DFT results

KNaLi2Te2 in Pmma, neutral Te vacancy (site 1 of 2), 24-atom cell; AM05; calculated largest E_g near the Fermi energy: 0.917 eV; calculated energy gap between occupied and unoccupied states: 0.321 eV
gadolinium(II) oxide(1 1 0) surface in F-43m, 5.7 Å thick film; MACE-MPA-0 (machine-learned potential) (remark: not the ground state); specific surface energy: 0.57 J m⁻²
In5GaAs5Sb in P3m1, neutral Ga on the In site (Ga_In) (site 5 of 5), vs. pure elements, 48 atoms/cell; PBEsol; E_form: -0.08 eV
α-nickel monosulfide; r²SCAN; mean density of states in a window of roughly ±0.4 eV centred on E_F: 0.705 states/eV per atom
Mg2Cu in Fddd; PET-MAD-S 1.6 (machine-learned potential); E_form: -0.10 eV/atom; vs observed: formation enthalpy -28.8 kJ/mol (298 K)
Al3InAs4 in P-43m; r²SCAN; ω_max(Γ) of the simulation cell: 367.9 1/cm
ordered Zr0.25Ti0.75O2 in C222; PBEsol0; calculated largest E_g near the Fermi energy: 4.445 eV; calculated energy gap between occupied and unoccupied states: 4.445 eV
Na4AuCuP2 in C2/m, neutral Au on the P site (Au_P), vs. pure elements, 32 atoms/cell; PBE+D3(BJ) (remark: doubtful: it includes the strain energy of another functional's geometry); E_form: 1.79 eV
VFeB2 in Amm2, Cu incorporated on the Fe sublattice (Cu_Fe), sublattice concentration 1/7; PBE; cell parameter a: 2.942 Å; unit cell dimension b: 3.028 Å; c-axis lattice parameter: 7.786 Å; ⟨d_NN⟩ (dopant site, 7-fold coordination): 2.249 Å; relative change in volume per atom: 0.617 %
Ti2VCN2(11-20) surface in P3m1, 8.9 Å thick film; LDA; mean density of states in a window of roughly ±0.2 eV centred on E_F: 0.414 states/eV per atom
pyrochlore In2Mn2O7; PBE; highest spin magnetic moment among all atomic sites: 2.493 μ_B
NiAl in R-3m, (11-20) surface, 5.4 Å film; LDA; mean density of states in a window of roughly ±0.2 eV centred on E_F: 0.566 states/eV per atom